DFT results

ScTlSe2 (R-3m), on the lattice of ErTlSe2 | GGA-PBEsol | avg. NN distance r$_{NN}$ 2.908 angstrom | mean bond length between the Sc site and its 6 nearest neighbours 2.778 angstrom
rhombohedral WHfCSi (R3m), lattice parameters set to WTiCSi values | r²SCAN | avg. NN distance r$_{NN}$ 2.240 angstrom | mean bond length between the Hf site and its 3 nearest neighbours 2.187 angstrom